## 3C-SiC in F-43m, Cr on Si's site, charge +2, no free-carrier scattering
HSE06 (partly with r²SCAN force constants) + T-matrix and Boltzmann transport results
remark: the same calculation in r2SCAN missed its lab check on dopants that give free carriers; the defect's scattering is probably a little low; may not be converged in the phonon mesh; from a small supercell, whose images affect the defect strongly
defect density threshold for 10% suppression of κ_ph at room temperature: 7.3e+18 cm⁻³
defect density threshold for 50% suppression of κ_ph at room temperature: 1.3e+20 cm⁻³